Simulation summary

Compound & System & Functional & Remark & Ground-state intrinsic atomic orbital (IAO) charge on the silicon atom [e] \\
\hline
Si(001)–SiO$_{2}$ interface & Si atom (bonded to 3 O at 1.61 to 1.62 Å and 1 B at 2.09 Å; bonded to the added B; 0.3 Å into the Si from the interface) at a Si dangling bond (backed by three Si, a model of the Pb1 centre) with B in place of the Si (charge 0; 1.1 Å into the Si from the interface) in a stack & HSE & one small model of the interface & 1.55 \\
Si(001)–Si$_{4}$O$_{5}$N$_{2}$ interface & Si atom (bonded to 4 O at 1.62 to 1.63 Å; 1.8 Å from the defect's centre; 4.2 Å into the amorphous Si4O5N2 from the interface) at an N vacancy (charge 0; spin moment 1 μB; 3.0 Å into the amorphous Si4O5N2 from the interface) in a stack & HSE & one small model of the interface; atoms move off their sites & 1.81 \\
model 2 of the amorphous SiO$_{2}$/amorphous InGaZnO$_{4}$ heterostructure & Si atom (bonded to 4 O at 1.58 to 1.79 Å; 5.2 Å from the defect's centre; 4.5 Å into the amorphous SiO2 from the interface) at an O vacancy with added 2 H (charge +4; 0.2 Å into the amorphous SiO2 from the interface) in a stack & HSE & one small model of the interface; atoms move off their sites; the passivant doesn't stay bonded at the defect & 1.86 \\
Si(001)–HfO$_{2}$ interface & Si atom (bonded to 1 B at 2.08 Å and 3 Si at 2.32 to 2.37 Å; bonded to the added B; 1.9 Å into the Si from the interface) at a Si dangling bond (backed by two Si and one O) with B in place of the Si (charge 0; 0.9 Å into the Si from the interface) in a stack & HSE & one small model of the interface & -0.01 \\
Al$_{2}$O$_{3}$/SiO$_{2}$/Si(001) & Si atom (bonded to 1 O at 1.59 Å and 2 Si at 2.27 to 2.28 Å; 0.0 Å from the defect's centre; 1.0 Å into the Si from the Si/SiO2 interface at the channel's upper face) at a Si dangling bond (backed by two Si and one O) (charge +1; 1.0 Å into the Si from the Si/SiO2 interface at the channel's upper face) in a stack & HSE & one small model of the interface & 0.85 \\
SiO2 on the polar faces of 4H-SiC & Si atom (bonded to 4 C at 1.78 to 1.93 Å; 2.3 Å from the defect's centre; 4.4 Å into the 4H-SiC from the interface at the Si face (0001) of 4H-SiC) at a Si vacancy (charge -2; 5.8 Å into the 4H-SiC from the interface at the Si face (0001) of 4H-SiC) in a stack & HSE & one small model of the interface & 1.16 \\
SiO$_{2}$/Si$_{3}$N$_{4}$ interface & added Si atom (bonded to 1 H at 1.45 Å, 2 N at 1.71 Å and 1 Si at 2.29 Å; 5.8 Å into the amorphous Si3N4 from the interface) at interstitial Si (charge -2; 5.8 Å into the amorphous Si3N4 from the interface) in a stack & HSE & one small model of the interface; includes a wider rearrangement of the stack; a bond of the stack has broken & 0.87 \\
amorphous SiO$_{2}$ capped with amorphous Al$_{2}$O$_{3}$ & Si atom (bonded to 3 O at 1.58 to 1.62 Å and 1 F at 1.70 Å; bonded to the added F; 0.2 Å into the amorphous Al2O3 from the interface) at an O vacancy with added 2 F (charge 0; 0.2 Å into the amorphous Al2O3 from the interface) in a stack & HSE & one small model of the interface & 1.83 \\
SiO2 on Si0.5Ge0.5(001) strained to Si & Si atom (bonded to 1 O at 1.66 Å, 1 Ge at 2.32 Å and 2 Si at 2.32 to 2.61 Å; 1.4 Å from the defect's centre; 0.9 Å into the Si0.5Ge0.5 from the interface) at an O vacancy (charge 0; 0.4 Å into the Si0.5Ge0.5 from the interface) in a stack & HSE & one small model of the interface; the alloy is an ordered stand-in & 0.58 \\
amorphous SiO$_{2}$ capped with amorphous HfO$_{2}$ & Si atom (bonded to 4 O at 1.61 to 1.66 Å; 3.8 Å from the defect's centre; 0.8 Å into the amorphous SiO2 from the interface) at interstitial O (charge 0; 1.8 Å into the amorphous HfO2 from the interface) in a stack & HSE & one small model of the interface; includes a wider rearrangement of the stack; atoms move off their sites & 1.81 \\